First-principles data

Compound  Functional  Remark  Result
CaZrO3/CaHfO3 on KTaO3(001)  a dielectric-dependent hybrid + spin-orbit coupling  -  valence band step from CaHfO3 to CaZrO3 -0.053 eV; theoretical energy gap of CaZrO3 6.178 eV; theoretical energy gap of CaHfO3 6.695 eV
GaN (000-1) with a TiZn2 overlayer  r2SCAN with HSE06 band edges  this method failed its lab check  electron Schottky barrier 0.47 eV; hole Schottky barrier 2.68 eV
1L-SnS/1L-PdSe2  r2SCAN+rVV10  -  interlayer binding energy per unit area 18.88 meV/Å²; interlayer spacing 3.139 Å; interface dipole potential step -0.196 eV
AlN (0001) with a Ta2Co overlayer  r2SCAN with HSE06 band edges  this method failed its lab check  electron Schottky barrier 2.71 eV; hole Schottky barrier 2.90 eV
Ti2AlN (0001) deposited on CsAu (110)  r2SCAN+rVV10  this method failed a lab check: work of separation  W_sep 1.55 J m⁻²
VH2 (111) deposited on ZrS2 (0001)  r2SCAN+rVV10  this method failed a lab check: work of separation  W_sep 0.64 J m⁻²
Ge (110) with a Hf3Rh5 overlayer  DFT (r2SCAN)  -  specific interfacial energy 0.30 J m⁻²
NbSi2 (0001) deposited on Ta2C (0001)  r2SCAN+rVV10  -  W_sep 5.08 J m⁻²; smallest cross-interface atomic separation 2.54 Å; work function of NbSi2 minus that of Ta2C -1.04 eV